According to OFR2, HfPd4Au (F-43m) has a computed band gap of 0.00 eV. According to r²SCAN, rhombohedral InGa$_{3}$Al$_{3}$N$_{7}$ (#160) has a crystal density of 5.174 g cm⁻³, an average nearest-neighbour interatomic distance of 1.923 Å, an a-axis lattice constant of 3.186 Å, a lattice constant c of 55.08 Å and a mean distance between the nitrogen site and the 4 closest atoms of 1.959 Å. At the vdW-DF3-opt1 level, tetragonal K$_{2}$TaSBr$_{5}$ (#107) shows a computed minimum vertical band gap of 1.552 eV. According to PET-OMAD-S (machine-learned potential), tetragonal MgZnTe$_{2}$ (#122) (-1% biaxial strain in the (110) plane) (remark: without LO-TO splitting) has a highest optical phonon frequency at Γ of 257 1/cm. According to PBEsol, Be2Zn2Se3Te (R3m) (remark: without LO-TO splitting) has a highest optical phonon frequency at Γ of 541 1/cm. At the LDA level, monoclinic Hf$_{3}$Se$_{4}$Te$_{2}$ (#12) (-1.5% biaxial strain in the (100) plane) shows a computed band gap of 0.00 eV. At the r²SCAN level, hexagonal Hg$_{3}$SeTe$_{2}$ (#186) shows a volume of 33.5 Å^3/atom. At the PET-OMAD-S (machine-learned potential) level, WTaAl6 (C2/m) shows a frequency of the lowest Γ-point optical mode (negative values denote imaginary frequencies) of 99.57 1/cm. At the PBEsol level, trigonal CaInAlGe$_{2}$ (#156) shows a bulk modulus K of 55 GPa. According to vdW-DF2, tetragonal V$_{3}$Ta$_{2}$TiC$_{6}$ (#99) has a computed band gap of 0.00 eV. According to PBEsol+DMFT, monoclinic CrIr$_{3}$ (#10) (remark: not the ground state) has a long-time d-shell moment in the paramagnet (maximum over sites) of 1.335 Bohr magnetons, a largest instantaneous d-electron local moment of 2.446 Bohr magnetons and a quasiparticle mass enhancement 1/Z of 1.885. At the rev-vdW-DF2 level, orthorhombic Zn$_{3}$ScS$_{4}$ (#65) shows a DOS near E$_{F}$ (about ±0.2 eV) of 0.364 states/eV per atom.